Computed values

Task: estimate the r2SCAN meta-GGA result for ZrNi4Ag in F-43m.
Answer: formation energy -0.32 eV/atom

Task: estimate the r2SCAN meta-GGA result for SrPdPt4 in P-6m2.
Answer: formation energy -0.59 eV/atom

Q: What does r2SCAN meta-GGA give for ScNiZn in Pnma?
A: The formation energy is -0.46 eV/atom.

Task: estimate the r2SCAN meta-GGA result for Hf2RuAl3 in R-3m.
Answer: formation energy -0.63 eV/atom

Task: estimate the r2SCAN meta-GGA result for Ti2Nb4Ge3C3 in C2/c.
Answer: formation energy -0.69 eV/atom

Task: estimate the r²SCAN+U result for Li3V2O4F2 in P2_1/m.
Answer: formation energy -2.68 eV/atom

In the lab, MnSeO3 (amorphous) shows a formation enthalpy of -165.9 kcal/mol (298 K, solution calorimetry).
Task: estimate the r²SCAN+U result for MnSeO3 in Pnma.
Answer: formation energy -1.44 eV/atom

Task: estimate the r²SCAN+U result for NaMn3(CO3)4 in R32.
Answer: formation energy -1.81 eV/atom

Task: estimate the r2SCAN meta-GGA result for YMgSn2 in P4/mmm.
Answer: formation energy -0.51 eV/atom

Task: estimate the r²SCAN+rVV10 result for TlAg3Br6Cl2 in C2/m.
Answer: formation energy -0.47 eV/atom

Task: estimate the r2SCAN meta-GGA result for Ta6Nb5W in Immm.
Answer: formation energy -0.01 eV/atom

Q: What does r²SCAN+rVV10 give for CsCuIF in P3m1?
A: The formation energy is -1.53 eV/atom.